First-principles data

compound & system & functional & remark & segregation energy from a substitutional site in bulk Rh (negative if bound) [eV] \\
\hline
Cr at the Rh Σ3 (112)[1-10] symmetric tilt GB (fcc) & substituting for Rh 0.5 Å from the boundary plane, one solute atom per 0.71 nm² & r²SCAN & this method missed its lab check & 0.13 \\